Simulation summary

ωB97X-D3(BJ) gives gaseous BFCl (name: chlorofluoroboron) a d(B–F) of 1.307 Å, a d(B–Cl) of 1.742 Å and a Cl–B–F valence angle of 122 °.

ωB97X-D3(BJ) predicts that the transition state for gas-phase ligand exchange between InF3 and BH3 to give InHF2 and BH2F (spin multiplicity 1, reaction step 2/2) has a boron–fluorine distance for the bond that the reaction forms of 1.41 Å and a Mayer bond order of the B–F bond formed in the reaction of 0.87.